Pd(100)|NiO|NiO|MgO at −0.7% strain by PBE+U → work function W 3.70 eV, E<sub>ordering</sub> 91.0 meV, ideal work of separation 0.815 J/m^2
GaP doped with 1 × 10¹⁷ cm⁻³ cadmium at a strain of +0.45% by effective-mass theory with HSE06 parameters and dopant level → binding energy E<sub>b</sub> 62.8 meV, rms radius r<sub>rms</sub> 1.90 nm
BiPa<sub>3</sub> (112) surface in I4/mmm by r2SCAN+rVV10 → workfunction 3.56 eV
CdPbF<sub>6</sub> in R-3 by DFT-r2SCAN → formation energy -2.24 eV/atom